compound & symmetry & case & theory & net spin magnetization integrated over the cell [Bohr magnetons] & largest local spin magnetic moment μ$_{spin}$ [Bohr magnetons] \\
\hline
LiSrCuF6 & P312 & Cl substituting for F, 1 in 18 & r2SCAN & 6 & 1.237 \\
zircon-type ScVO4 & I41/amd & Pb substituting for Sc, 25% Pb & mBJ & 1 & 0.364 \\
Cl2 H3 Rb5 & C2/m & neutral missing Cl atom (v$_\text{Cl}$), 30-atom cell & PBEsol & 1 & 0.015 \\
Si2CN4 & Pc & Te substituting for N (3-fold site), 1 in 16 & WC & 1 & 0.508 \\